{"compound": "Au1 Mg3 (0001) surface", "space_group": "P3̄c1, No. 165", "system": "4.3 Å thick", "method": "DFT-PBE", "work function [eV]": 3.24}
{"compound": "Co2 Ga3 Ir1", "space_group": "P4/mmm, No. 123", "system": "neutral vacancy on the Ir sublattice, 24-atom supercell, elemental reference states", "method": "DFT-r2SCAN", "remark": "doubtful: it includes the strain energy of another functional's geometry", "formation energy [eV]": 0.64}
{"compound": "Fe2 Ni1 Pt1 (1 1 0) surface", "space_group": "Pmmm, No. 47", "system": "6.4 Å thick", "method": "DFT-PBE", "net magnetic moment [μB/atom]": 1.74}
{"compound": "Ga2 La1 O6 Y1", "space_group": "R32, No. 155", "method": "MACE-MPA-0 (machine-learned potential)", "highest zone-centre vibration of the computed cell [cm⁻¹]": 671.6}